Calculated properties

- the reaction SiHF3* → SiHF2* + F* on Rh(100): rev-vdW-DF2 (remark: it probably has a faster way to split; DFT didn't follow the whole path) stretched Si-F bond length in the TS geometry (bond breaking) 1.67 Å, rigid-slab imaginary frequency at the first-order saddle point, given as a positive number 153 cm^-1, Bader charge on the adsorbate in the transition state (net) -0.26 e, change in forward activation energy on including zero-point energy -0.04 eV